DFT results

crystal  space group  system  functional  result
BaIr2Sn2  I4/mmm  (100) surface, 4.4 Å film  optB88-vdW  density of states N(E) averaged over approximately EF ± 0.2 eV 0.751 states/eV per atom
Cr2Te2BrI  Pmm2, orthorhombic  2D form, layer count 2  r2SCAN+D3(BJ)  density of states N(E) averaged over approximately EF ± 0.2 eV 0.187 states/eV per atom; spin polarization P close to the Fermi level 69.37 %; max. atomic spin moment ms 3.264 Bohr magnetons
RhPt3  Fmmm  -  PBEsol+DMFT  largest paramagnetic-state d-shell local moment at long times 0.262 Bohr magnetons; max. instantaneous d moment 1.303 Bohr magnetons; mass enhancement factor 1.107
Pt2RhSc  P4/mmm, tetragonal  -  SOGGA11  density of states N(E) averaged over approximately EF ± 0.4 eV 0.827 states/eV per atom